Computed values

formula & space group & method & calculated band gap [eV] \\
\hline
spinel CdIn2O4 & Fd-3m & PBEsol & 0.98 \\
HfSnO4 & P4/nbm & GW (G₀W₀@PBE) & 4.51 \\